First-principles data

1. Cu2NiPd4 (space group #12): BEEF-vdW (remark: doubtful: it includes the strain energy of another functional's geometry) mixing enthalpy with respect to C2/m Cu2Pd5 and C2/m Cu2Ni5 3.114 meV atom⁻¹